First-principles data

At the r²SCAN+rVV10 level, the Cr2O3(10-11)/KNdTe2(10-14) interface shows a work of separation of 1.12 J/m², a shortest nearest-neighbour distance across the interface of 2.19 Å and an interfacial dipole energy of 0.462 eV. At the r²SCAN+rVV10 level, Pnma CaMnO3(010) on Cm AlGa3N4(010) [wurtzite (11-20)] shows a work of separation of 3.35 J/m², a shortest nearest-neighbour distance across the interface of 1.89 Å and an interfacial dipole energy of 0.922 eV. At the r²SCAN+rVV10 level, the WB2(0001)/V2O5(001) interface (remark: this method failed a lab check: work of separation) shows a work of separation of 3.25 J/m². At the r²SCAN+rVV10 level, the Cu(100)/orthorhombic SrZrO3(010) interface (remark: this method failed a lab check: work of separation) shows a work of separation of 1.33 J/m². At the r²SCAN+rVV10 level, I4/mmm TaNi2(112) on Fm-3m CaTe(100) (remark: this method failed a lab check: work of separation) shows a work of separation of 1.98 J/m². At the r²SCAN+rVV10 level, the AlP(110)/KNdS2(10-14) interface shows a work of separation of 0.495 J/m², a shortest nearest-neighbour distance across the interface of 2.33 Å and an interfacial dipole energy of 1.28 eV. At the r²SCAN+rVV10 level, P-62m SrAs(10-10) on P4/nmm LaOCl(001) shows a work of separation of 0.618 J/m², a shortest nearest-neighbour distance across the interface of 2.79 Å and an interfacial dipole energy of -0.596 eV. According to r²SCAN+rVV10, the MoSe2(0001)/CaO(100) interface has a work of separation of 0.404 J/m², a shortest nearest-neighbour distance across the interface of 3.22 Å and an interfacial dipole energy of 0.402 eV. At the r²SCAN+rVV10 level, Pna21 MgGeN2(010) on P63/mmc InGaO3(0001) shows a work of separation of 2.25 J/m², a shortest nearest-neighbour distance across the interface of 1.73 Å and an interfacial dipole energy of -0.460 eV. At the r²SCAN+rVV10 level, the YPtSb(100)/KBr(100) interface shows a work of separation of 0.659 J/m², a shortest nearest-neighbour distance across the interface of 3.21 Å and an interfacial dipole energy of 2.02 eV. At the r²SCAN+rVV10 level, the BaMg2P2(0001)/Ag2BaSnSe4(100) interface shows a work of separation of 0.483 J/m², a shortest nearest-neighbour distance across the interface of 2.49 Å and an interfacial dipole energy of -0.964 eV. At the r²SCAN+rVV10 level, the Zn2V2O7(021)/InGaSb2(100) [zincblende (110)] interface shows a work of separation of 0.804 J/m², a shortest nearest-neighbour distance across the interface of 1.93 Å and an interfacial dipole energy of 0.741 eV.